Computed values

Compound & Space group & Theory & Result \\
\hline
KLaSn$_2$O$_6$ (potassium lanthanum tin oxide) & P4/mmm & DFT-LDA & atomic volume 13 Å³/atom \\
SrHgPBr & Pmm2 & PW91 & ΔH$_f$ -1.0 eV/atom \\